According to rev-vdW-DF2, the band of the rock of CH3 bonded to Si (the highest in wavenumber of 3 such; 2 modes per cell) at the reacting site after the step N-H* + SiMe3Cl → N-SiMe2Cl* + CH4 on β-Si$_{3}$N$_{4}$(0001) (NH$_{2}$: 6.0 nm⁻², NH: 6.0 nm⁻²) (1.5 nm² cell) (remark: not checked against measurements; the product may have lower forms) has an infrared intensity (per cell, field normal to the surface) of 1.9 km/mol. At the r²SCAN+rVV10 level, the band of the symmetric Mo-C stretch of CH3 bonded to three Mo (mixed with the rock of CH3 bonded to three Mo; one mode per cell) at the reacting site before the step Me* → CH2* + H* (earlier: Me is adsorbed alone) on pristine Mo(110) slab (1.1 nm² cell) (remark: not checked against measurements) shows an infrared intensity (per cell, field normal to the surface) of 0.1 km/mol. At the rev-vdW-DF2 level, the band of the rock of CH2 bonded to C and N (mixed with the rock of CH3 bonded to C; rock of CH3 bonded to N; the higher in wavenumber of 2 such; one mode per cell) at the reacting site before the step O-H* + (O)2Hf(NEtMe)2* → (O)3Hf(NEtMe)* + HNEtMe (earlier: Hf(NEtMe)4 binds at O-H and loses NEtMe as HNEtMe, then the grafted group loses NEtMe as HNEtMe to another O-H) on amorphous SiO2 with 4.1 OH per nm² (1.5 nm² cell) (remark: not checked against measurements; one small patch, and a learned potential made the glass) shows an infrared intensity (per cell, field normal to the surface) of 3.0 km/mol. According to GGA-PBEsol, the band of the rock of CH3 bonded to C (mixed with the C-C stretch of CH3 bonded to C; the 3rd highest in wavenumber of 3 such; 2 modes per cell) at the reacting site before the step O-SiH2(NHtBu)* + H2O → O-SiH2(OH)* + tBuNH2 (earlier: SiH2(NHtBu)2 binds at O-H and loses NHtBu as tBuNH2) on a-InGaZnO$_{4}$ (6.9 OH/nm²) (1.2 nm² cell) (remark: not checked against measurements; one small patch, and a learned potential made the glass) has an infrared intensity (per cell, field normal to the surface) of 0.4 km/mol. At the GGA-PBEsol level, the band of the antisymmetric Mo-O stretch of O bonded to Ir and Mo (one mode per cell) at the reacting site after the step MoO2Cl2 → MoO2Cl* + Cl* on bare Ir(111) (1.0 nm² cell) (remark: not checked against measurements; the product may have lower forms) shows an infrared intensity (per cell, field normal to the surface) of 0.0 km/mol. At the GGA-PBEsol level, the band of the C-C stretch of CH3 bonded to C (mixed with the rock of CH3 bonded to C; the 3rd highest in wavenumber of 3 such; one mode per cell) at the reacting site after the step O-H* + Hf(NEtMe)4 → O-Hf(NEtMe)3* + HNEtMe on OH/H-terminated Ge(100)-(2×1) (one of each per dimer, all OH on the same side of the dimer row) (1.3 nm² cell) (remark: not checked against measurements; the product may have lower forms; rough, from few k-points) shows an infrared intensity (per cell, summed over both in-plane directions) of 13 km/mol. At the rev-vdW-DF2 level, the band of the Si-H stretch of SiH bonded to Ge and two Si (one mode per cell) beside the reacting site before the step AsH3(g) → AsH2* + H* (at two bonded surface atoms (bare Ge and bare Ge)) on otherwise H-saturated Si(110) surface (1.3 nm² cell) (remark: not checked against measurements) shows an infrared intensity (per cell, field normal to the surface) of 5.8 km/mol. According to GGA-PBEsol, the band of the Si-C stretch of CH3 bonded to Si (one mode per cell) at the reacting site before the step Cl* + SiMe3* → SiMe3Cl (earlier: SiMe3Cl dissociates at its bond to Cl) on pristine Ru(0001) slab (1.0 nm² cell) (remark: not checked against measurements) has an infrared intensity (per cell, field normal to the surface) of 1.8 km/mol. At the GGA-PBEsol level, the band of the C-H stretch of CH3 bonded to N (the highest in wavenumber of 3 such; 3 modes per cell) at the reacting site after the step O-H* + Hf(NMe2)4 → O-Hf(NMe2)3* + HNMe2 on hydroxylated MgO(111), with 13.1 bridging OH per nm² (0.9 nm² cell) (remark: not checked against measurements; the product may have lower forms) shows an infrared intensity (per cell, field normal to the surface) of 6.8 km/mol. According to GGA-PBEsol, the band of the O-H stretch of OH bonded to Hf (one mode per cell) at the reacting site before the step O-H* + AlMe3 → O-AlMe2* + CH4 on OH-covered monoclinic HfO$_{2}$(-111) (2.3 terminal OH nm⁻², 2.3 bridging OH nm⁻²) (1.3 nm² cell) (remark: not checked against measurements) has an infrared intensity (per cell, field normal to the surface) of 10 km/mol. At the GGA-PBEsol level, the band of the Ga-O stretch of O bonded to Ga and Mo (mixed with the skeletal bend at Mo bonded to As, Cl and two O; skeletal bend at Ga bonded to three As and O; one mode per cell) at the reacting site after the step MoO2Cl2 → MoO2Cl* + Cl* on adsorbate-free GaAs(110) (1.4 nm² cell) (remark: not checked against measurements; the product may have lower forms; rough, from few k-points) shows an infrared intensity (per cell, summed over both in-plane directions) of 130 km/mol. At the rev-vdW-DF2 level, the band of the Si-O stretch of O bonded to three Al and Si (mixed with the symmetric Al-O stretch of O bonded to three Al and Si; one mode per cell) at the reacting site after the step SiMe3Cl → SiMe3* + Cl* on Al$_{2}$O$_{3}$(0001) (α phase, bare surface) (1.4 nm² cell) (remark: not checked against measurements; other bonds also changed, which the equation doesn't show; the product may have lower forms) shows an infrared intensity (per cell, field normal to the surface) of 49 km/mol. According to GGA-PBEsol, the band of the N-H stretch of weakly hydrogen-bonded NH bonded to three Ga (one mode per cell) at the reacting site after the step N-H* + HfCl4 → N-HfCl3* + HCl on GaN(10-10) with NH$_{2}$ and H coadsorbed one per site on all first-layer Ga and N atoms respectively (1.0 nm² cell) (remark: not checked against measurements; the product may have lower forms) has an infrared intensity (per cell, field normal to the surface) of 39 km/mol.